Calculated properties

CsTlPdSe2 [Imm2] | r2SCAN meta-GGA | volume: 30.9 Å³/atom
L11 PtCu [R-3m] | EAM (force field) | volume: 12.8 Å³/atom
GaVO4 [P2/c] | BEEF-vdW | volume: 10.1 Å³/atom
ordered Ba0.5Ca0.5Ag2 [Pmmm], m/n superlattice, m = 1, n = 1 | SevenNet-0 (machine-learned potential) | volume: 27.3 Å³/atom